{"compound": "low-density a-InGaZnO4 (ρ = 5.53 g/cm³)", "system": "In atom (bonded to 5 O; 2.59 Å from the defect) at interstitial H (charge -1; as a hydroxyl; nearest metals In at 2.6 Å, Ga at 2.6 Å, Ga at 3.1 Å, In at 3.3 Å and Ga at 3.4 Å)", "method": "HSE06 on r²SCAN geometries", "remark": "such values missed their lab check, which had only other elements; a learned potential made the glass; metals trap two of the electrons, and in HSE06 such forms are almost never as stable as charge +1", "C_Q(¹¹⁵In) [MHz]": -292}